{"compound": "cubic MgAu2Ga", "space_group": "Fm-3m, No. 225", "method": "DFT-PBEsol", "frequency of the lowest Γ-point optical mode (negative values denote imaginary frequencies) [cm⁻¹]": 68.51}
{"compound": "tetragonal carbon dioxide", "space_group": "P4_2/mnm, No. 136", "system": "under 2 GPa pressure", "method": "SevenNet-l3i5+D3(BJ) (machine-learned potential)", "frequency of the lowest Γ-point optical mode (negative values denote imaginary frequencies) [cm⁻¹]": 91.10}
{"compound": "tetragonal La4Ni8AgHgSb6", "space_group": "I-42m, No. 121", "method": "SevenNet-0 (machine-learned potential)", "frequency of the lowest Γ-point optical mode (negative values denote imaginary frequencies) [cm⁻¹]": -38.51}
{"compound": "tetragonal Sr5Bi2OSe", "space_group": "P4/mmm, No. 123", "method": "MACE-MPA-0 (machine-learned potential)", "frequency of the lowest Γ-point optical mode (negative values denote imaginary frequencies) [cm⁻¹]": 26.50}
{"compound": "HfCo2NiSi5", "space_group": "P3m1", "method": "MACE-MPA-0 (machine-learned potential)", "frequency of the lowest Γ-point optical mode (negative values denote imaginary frequencies) [cm⁻¹]": 68.71}
{"compound": "BaNb3O8", "space_group": "P21/m", "method": "SevenNet-0 (machine-learned potential)", "frequency of the lowest Γ-point optical mode (negative values denote imaginary frequencies) [cm⁻¹]": -57.51}
{"compound": "MgGa2S4", "space_group": "R3m", "method": "SevenNet-0 (machine-learned potential)", "frequency of the lowest Γ-point optical mode (negative values denote imaginary frequencies) [cm⁻¹]": 43.17}
{"compound": "tetragonal FePt2Zn", "space_group": "P4/mmm, No. 123", "method": "MACE-MPA-0 (machine-learned potential)", "frequency of the lowest Γ-point optical mode (negative values denote imaginary frequencies) [cm⁻¹]": 70.45}
{"compound": "orthorhombic nickel trialuminide", "space_group": "Pmmm, No. 47", "system": "under biaxial strain of +1.6% in the (001) plane, other dimensions fixed", "method": "DFT-r2SCAN", "frequency of the lowest Γ-point optical mode (negative values denote imaginary frequencies) [cm⁻¹]": 142.4}
{"compound": "rhombohedral Hf2Mo2TiO10", "space_group": "R3m, No. 160", "method": "CHGNet 0.3.0 (machine-learned potential)", "frequency of the lowest Γ-point optical mode (negative values denote imaginary frequencies) [cm⁻¹]": -83.96}
{"compound": "cooperite (platinous sulfide)", "system": "ε_biax = -1.5% in the (001) plane", "method": "DFT-PBEsol", "frequency of the lowest Γ-point optical mode (negative values denote imaginary frequencies) [cm⁻¹]": 107.4}
{"compound": "CaSbAsO6", "space_group": "P312", "method": "MACE-MPA-0 (machine-learned potential)", "frequency of the lowest Γ-point optical mode (negative values denote imaginary frequencies) [cm⁻¹]": 159.1}
{"compound": "cubic Zn3PbTe4", "space_group": "P-43m, No. 215", "method": "WC", "frequency of the lowest Γ-point optical mode (negative values denote imaginary frequencies) [cm⁻¹]": 30.31}
{"compound": "monoclinic CaZn2S3", "space_group": "C2/m, No. 12", "method": "DFT-PBEsol", "frequency of the lowest Γ-point optical mode (negative values denote imaginary frequencies) [cm⁻¹]": -54.01, "⟨ε∞⟩": 8.051, "directionally averaged long-wavelength refractive index": 2.837}
{"compound": "cubic lead zirconate titanate 50/50", "space_group": "Fm-3m, No. 225", "method": "MACE-MPA-0+D3(BJ) (machine-learned potential)", "frequency of the lowest Γ-point optical mode (negative values denote imaginary frequencies) [cm⁻¹]": -146.8}
{"compound": "monoclinic Sc2Te2ClBr", "space_group": "Cm, No. 8", "method": "rVV10", "frequency of the lowest Γ-point optical mode (negative values denote imaginary frequencies) [cm⁻¹]": 22.83}